DFT results

Q: What does r2SCAN give for potassium at an interstitial site neighboring a carbon dopant on an oxygen site in α-quartz silica (M_tot = 2 μ_B at q = +1, M_tot = 1 μ_B at q = 0, metastable state at q = +1) (remark: one vibration describes it poorly; such values missed their lab check)?
A: The effective phonon energy ħΩ in charge state +1, along the +1/0 configuration coordinate is 25 meV, the mean number of phonons emitted (Huang–Rhys factor) on relaxing in charge state 0 from the charge +1 geometry is 31, the effective phonon energy ħΩ in charge state 0, along the +1/0 configuration coordinate is 34 meV and the PL band width W(0 K) for electron capture by the +1 state is 0.49 eV.

Task: estimate the rev-vdW-DF2 result for the reaction MoP(PF3)4* → MoP(PF3)3* + PF3* on Mo/N-terminated β-Mo2N(001) (remark: this method missed its lab check; a pose with a barely broken bond is lower; the barrier may be too low, as DFT didn't follow the whole path; an earlier saddle may be higher).
Answer: forward activation barrier from the adsorbed reactant 0.13 eV